Simulation summary

According to r²SCAN+U, Co₂P₂O₇·2H₂O (P2₁/c) has a bandgap pressure coefficient αP of -11.4 meV/GPa, a calculated ∂Eg/∂(ln V) of 0.80 eV, a calculated volume deformation potential of the minimum direct band gap of 0.81 eV, a log-log slope of magnetic moment versus volume of 0.00 and a bulk modulus of 70.9 GPa.